BaRh₂In₅ intermetallic (space group Immm, No. 71) / DFT-PBEsol / bulk modulus 65 GPa
LiBaBO3 (space group P21/c), Ge substituting for B, 1 in 8 / DFT-r2SCAN (remark: doubtful: the cell isn't fully relaxed) / net spin moment of the cell 1 μB / largest spin moment on one atom 0.128 μB
TiIr₂Cu intermetallic (space group P4/mmm, No. 123), neutral Ir vacancy (VIr), calculated in a cell of 32 atoms / DFT (LDA) / density of states within about 0.4 eV of the Fermi level 0.704 states/eV per atom
KNaNb2S6 (space group Cm) / DFT-HSE06 / calculated band gap 0.31 eV
magnesium cadmium zinc selenide (Mg₂CdZnSe₄) (space group P3m1, No. 156) / PET-OMAD-S (machine-learned potential) / elastic constant C44 12.03 GPa / Poisson's ratio (Hill average) 0.365 / longitudinal speed of sound in a polycrystal 3.971 km/s / transverse speed of sound in a polycrystal 1.829 km/s / elastic Debye temperature 207.9 K
Y4Co4InGa (space group P4/m) / DFT-r2SCAN (remark: doubtful: it relaxed to a cell whose proportions differ from the given one's by over 8%) / formation energy -0.26 eV/atom
chromium silver sulfide (CrAg₃S₄) (space group I4̄2m, No. 121), neutral S vacancy (VS), calculated in a cell of 32 atoms / TASK / density of states within about 0.4 eV of the Fermi level 0.376 states/eV per atom / spin polarisation near the Fermi level 60.68 % / net spin moment of the cell 5.569 μB / largest spin moment on one atom 2.744 μB
hafnium copper germanide (Hf₂CuGe) (space group P2₁/m, No. 11), (110) slab, 9.0 Å thin film / DFT-HSE06 (remark: doubtful: it includes the strain energy of another functional's geometry) / surface energy 2.18 J/m2